Computed values

Compound	System	Method	Shear modulus (Hill average) [GPa]	Young's modulus (Hill average) [GPa]	Elastic constant C11 [GPa]	Elastic constant C12 [GPa]	Elastic constant C44 [GPa]	Poisson's ratio (Hill average)	lab value
BC8 Si	at a pressure of 4 GPa	PET-OMAD-S (machine-learned potential)	24.99	69.35	164.2	72.26	16.21	0.388	Si (Fd-3m): shear modulus = 66.6 GPa (isotropic aggregate from single-crystal data); Si (diamond cubic, Fd-3m) at ambient pressure: Poisson's ratio = 0.28 (300 K, (100) orientation); Si (phase not stated) at ambient pressure: Young's modulus = 160 GPa (polycrystal, microscale structure)